First-principles data

MgHg4S4Te (I-4m2) / r²SCAN / lattice constant a: 4.278 Å / lattice constant c: 29.59 Å / density: 6.639 g/cm³ / mean distance to the nearest neighbour: 2.572 Å / mean distance from S to its 4 nearest neighbours: 2.556 Å
La2Y2BiSb (Imma) / optB88-vdW / density of states within about 0.4 eV of the Fermi level: 1.047 states/eV per atom
LiBr (#136), S<sub>Br</sub>, 1/16 substitution / r²SCAN / substitution energy: 2.84 eV
NiC<sub>2</sub>N<sub>2</sub>S<sub>2</sub> (#12), neutral N<sub>S</sub>, 42-atom supercell, referenced to the pure elements / PET-OMat-S (machine-learned potential) (remark: doubtful: it includes the strain energy of another functional's geometry) / formation energy: 1.25 eV
Nb<sub>8</sub>Ru<sub>3</sub>IrCo<sub>12</sub> (#166) / r²SCAN / density: 10.20 g/cm³ / mean distance to the nearest neighbour: 2.527 Å / lattice constant a: 9.532 Å / lattice constant c: 12.08 Å / mean distance from Ir to its 6 nearest neighbours: 2.452 Å / mean distance from Ru to its 6 nearest neighbours: 2.433 Å
Cd<sub>2</sub>Zn<sub>3</sub>Se<sub>5</sub> (#160), Bi<sub>Cd</sub> (site 2 of 2), 1/6 substitution / PBEsol / computed gap between filled and empty levels: 0.000 eV
powellite (CaMoO<sub>4</sub>), Ta<sub>Ca</sub>, 1/4 substitution / r²SCAN (remark: doubtful: the result may have an error that comes from the set-up or the analysis) / largest spin moment on one atom: 0.595 μB
GaSnBi (#8) / PBEsol / density of states within about 0.4 eV of the Fermi level: 0.485 states/eV per atom
GaAlO<sub>3</sub> (#8), Hg<sub>Ga</sub> (site 2 of 3), 1/9 substitution / LDA (remark: doubtful: it includes the strain energy of another functional's geometry) / substitution energy: 5.17 eV
ScIrCoGa (#216), La<sub>Sc</sub>, 1/8 substitution / r²SCAN / density of states within about 0.4 eV of the Fermi level: 0.337 states/eV per atom
Ta<sub>2</sub>Ti<sub>3</sub>Nb<sub>4</sub> (#69) / r²SCAN (remark: doubtful: the cell and its end members may not have kept one structure) / energy of mixing from Ta5Nb4 and Ti5Nb4 in the Fmmm structure: 27.77 meV/atom
CdTe (Pnma), (001) surface, 11.5 Å film / HSE06 / mean distance to the nearest neighbour: 2.800 Å / distance between the film's outermost nuclei: 9.869 Å / shortest distance between two atoms: 2.720 Å